Calculated properties

the α-CdP2(100)/monoclinic TaON(100) interface was studied in r2SCAN+rVV10, where its interface separation energy equals 0.837 J m-2, its minimum distance across the interface d_min equals 2.35 angstrom and its interface dipole equals -0.354 eV.

In(101) on VC(001) (rock salt structure) was studied in r2SCAN+rVV10, where its work of interfacial separation per unit area equals 1.25 J m-2, its work of adhesion (capped at twice the metal surface energy) equals 1.03 J m-2, its angle of contact equals 0 degrees and its separation between the metal and substrate slabs equals 2.47 angstrom.

Within r2SCAN+rVV10, the perovskite YScO3(001)/rock-salt KH(100) interface, coincidence cell 3 is found to have an interface separation energy of 0.592 J m-2, a minimum distance across the interface d_min of 2.19 angstrom and an interface dipole of 1.89 eV.

Within r2SCAN+rVV10, P42/mnm TaO2(100) on P63/mmc Ti2AlN(0001) is found to have an interface separation energy of 3.93 J m-2, a minimum distance across the interface d_min of 2.13 angstrom and a work function of TaO2 minus that of Ti2AlN of -0.923 eV.

Within r2SCAN+rVV10, the cubic ZrC(100)/antifluorite Li2O(111) interface (remark: this method failed a lab check: work of separation) is found to have an interface separation energy of 0.601 J m-2.

Within r2SCAN+rVV10, P21/m MoTe2(001) on F-43m AlSb(110) (remark: this method failed a lab check: work of separation) is found to have an interface separation energy of 0.129 J m-2.

Within r2SCAN+rVV10, the fcc Al(111)/fcc Ni(111) interface is found to have an interface separation energy of 4.01 J m-2, a minimum distance across the interface d_min of 2.24 angstrom and a work function of Al minus that of Ni of -0.855 eV.

Within r2SCAN+rVV10, the cubic RbBr(100)/trigonal CaIr2P2(10-10) interface is found to have an interface separation energy of 0.703 J m-2, a minimum distance across the interface d_min of 2.57 angstrom and an interface dipole of -1.11 eV.

Within r2SCAN+rVV10, the PbFCl-type NdOCl(001)/cubic MgSe2(100) interface is found to have an interface separation energy of 0.215 J m-2, a minimum distance across the interface d_min of 3.16 angstrom and an interface dipole of 0.0157 eV.

the hexagonal Pt2Ge(10-10)/bcc W(110) interface was studied in r2SCAN+rVV10, where its interface separation energy equals 4.76 J m-2, its minimum distance across the interface d_min equals 2.56 angstrom and its work function of Pt2Ge minus that of W equals 0.182 eV.

the anti-Ruddlesden-Popper Ca4P2O(001)/hexagonal BeO(10-10) interface, coincidence cell 2 was studied in r2SCAN+rVV10, where its interface separation energy equals 1.40 J m-2, its minimum distance across the interface d_min equals 2.23 angstrom and its interface dipole equals -0.877 eV.

the pyrochlore Ca2Nb2O7(110)/monoclinic Lu2WO6(001) interface was studied in r2SCAN+rVV10, where its interface separation energy equals 1.44 J m-2, its minimum distance across the interface d_min equals 1.85 angstrom and its interface dipole equals -0.202 eV.

the α-Pt2Si(112)/bcc Nb(110) interface was studied in r2SCAN+rVV10, where its interface separation energy equals 4.23 J m-2, its minimum distance across the interface d_min equals 2.68 angstrom and its work function of Pt2Si minus that of Nb equals 0.612 eV.

the rock-salt KF(100)/α-CdP2(100) interface was studied in r2SCAN+rVV10, where its interface separation energy equals 0.423 J m-2, its minimum distance across the interface d_min equals 2.38 angstrom and its interface dipole equals -1.64 eV.

Within r2SCAN+rVV10, Ni(111) on ZnTiO3(0001) (ilmenite structure) (remark: this method failed a lab check: a work of adhesion's change between two substrates) is found to have a work of interfacial separation per unit area of 1.25 J m-2, a work of adhesion (capped at twice the metal surface energy) of 1.25 J m-2 and an angle of contact of 120 degrees.

Within r2SCAN+rVV10, the fcc Ni(100)/rock-salt PaN(100) interface is found to have an interface separation energy of 3.78 J m-2, a minimum distance across the interface d_min of 2.69 angstrom and a work function of Ni minus that of PaN of 2.33 eV.